[HSE06 + spin-orbit coupling] Si0.875Sn0.125/Si0.375Ge0.625 on Si0.875Sn0.125(001): conduction band step from the first layer to the second layer = 0.279 eV, valence band step from the second layer to the first layer = -0.172 eV, computed energy gap of the first layer = 0.829 eV, computed energy gap of the second layer = 0.936 eV
[HSE06 + spin-orbit coupling] In0.375Ga0.625As0.1875P0.8125/In0.25Al0.75As0.625P0.375 heterojunction, coherently strained to (001)-oriented In0.5Al0.5P: conduction band step from the first layer to the second layer = 0.0649 eV, valence band step from the second layer to the first layer = 0.189 eV, computed energy gap of the first layer = 1.71 eV, computed energy gap of the second layer = 1.97 eV